Calculated properties

crystal & space group & system & method & surface energy [J/m²] \\
\hline
Ir$_{2}$Si$_{2}$Sr (100) surface & I4/mmm, tetragonal & 12.3 Å film & PET-OMat-S (machine-learned potential) & 1.50 \\